{"formula": "AlRu", "sg": "P-6m2", "case": "using the RuIr cell parameters", "xc": "PBE", "density of states within about 0.2 eV of the Fermi energy [states/eV per atom]": 0.813}